Simulation summary

1. C on Si's site near the interface of SiO2 on Si0.75Ge0.25(001) strained to Si, layer: amorphous SiO2, distance from interface 1: 1.1 Å, bonded atoms: 4 O: r²SCAN (remark: one site in one model; shallow levels aren't counted) lowest-energy charge state over the entire Si0.75Ge0.25 bandgap 0.00 e